Compound	System	Method	Remark	Result
amorphous InZnO_x (In/Zn = 2/1)	O atom (bonded to 3 In and 1 Zn; 3.07 Å from the defect) at an O vacancy holding one H (charge +1; as H on metal; the missing O was bonded to 1 In and 2 Zn; nearest metals Zn at 1.9 Å, In at 1.9 Å, Zn at 2.4 Å, In at 3.4 Å and In at 3.5 Å)	HSE06 on r2SCAN geometries	such values missed their lab check; a learned potential made the glass	oxygen-17 quadrupolar coupling C_Q 3.48 MHz
amorphous In-Zn oxide (In:Zn = 1:2)	O atom (bonded to 4 Zn; 3.71 Å from the defect) at an O vacancy holding two H (charge +2; as one H on metal and a hydroxyl; the missing O was bonded to 2 In and 1 Zn; nearest metals Zn at 1.9 Å, In at 2.0 Å, In at 2.0 Å, In at 3.2 Å and Zn at 3.9 Å)	HSE06 on r2SCAN geometries	such values missed their lab check; a learned potential made the glass	oxygen-17 quadrupolar coupling C_Q 2.27 MHz
amorphous InZnO_x (In/Zn = 5/1)	O atom (bonded to 3 In at 2.02 to 2.07 Å), defect-free, quenched sample 3	HSE06 on r2SCAN geometries	such values missed their lab check; a learned potential made the glass	oxygen-17 quadrupolar coupling C_Q 4.98 MHz
amorphous In-Ga-Zn oxide (In:Ga:Zn = 1:4:1)	O atom (bonded to 3 Ga; 2.74 Å from the defect) at an O vacancy holding two H (charge 0; as two H on metals; the missing O was bonded to 1 In, 1 Ga and 1 Zn; nearest metals Ga at 1.7 Å, Zn at 2.1 Å, In at 2.3 Å, Ga at 3.3 Å and Ga at 3.7 Å)	HSE06 on r2SCAN geometries	such values missed their lab check; a learned potential made the glass	oxygen-17 quadrupolar coupling C_Q 6.21 MHz
non-crystalline In–Ga–Zn oxide with [In]:[Ga]:[Zn] = 1:3:2	O atom (bonded to 1 In, 1 Ga and 1 Zn; 3.42 Å from the defect) at an O vacancy with one H 3.8 Å away (charge -1; as H on metal; the missing O was bonded to 3 Ga; the metals nearest to the vacant site are Ga at 1.4 Å, In at 2.1 Å, Zn at 2.4 Å, Ga at 3.3 Å and Ga at 3.4 Å)	LAK on r2SCAN geometries	such values missed their lab check; a learned potential made the glass; metals trap two of the electrons, and in HSE06 such forms are almost never as stable as charge +1	oxygen-17 quadrupolar coupling C_Q 3.94 MHz
amorphous GaZnO_x (Ga/Zn = 1/2)	O atom (bonded to 1 Ga and 3 Zn; 3.33 Å from the defect) at interstitial H (charge +1; as a hydroxyl; nearest metals Ga at 2.2 Å, Ga at 2.4 Å, Zn at 2.5 Å, Zn at 2.7 Å and Zn at 2.9 Å)	r²SCAN	such values missed their lab check; a learned potential made the glass	oxygen-17 quadrupolar coupling C_Q -2.95 MHz; electric field gradient asymmetry parameter 0.36
amorphous GaZnO_x (Ga/Zn = 2/1)	O atom (bonded to 3 Ga at 1.85 to 2.10 Å), defect-free, quenched sample 5	HSE06 on r2SCAN geometries	such values missed their lab check; a learned potential made the glass	oxygen-17 quadrupolar coupling C_Q 5.52 MHz
In2O3 in the amorphous state	O atom (bonded to 4 In; 2.66 Å from the defect) at an O vacancy holding two H (charge +2; as one H on metal and a hydroxyl; the missing O was bonded to 4 In; nearest metals In at 2.1 Å, In at 2.1 Å, In at 2.4 Å, In at 2.6 Å and In at 3.5 Å)	r²SCAN	such values missed their lab check; a learned potential made the glass	oxygen-17 quadrupolar coupling C_Q -1.71 MHz; electric field gradient asymmetry parameter 0.58